Calculated properties

Crystal	Symmetry	System	Functional	Electron affinity (EA) [eV]
AlInGaPSb2	C2221	(110) surface, 11.5 Å film	DFT-LDA	3.9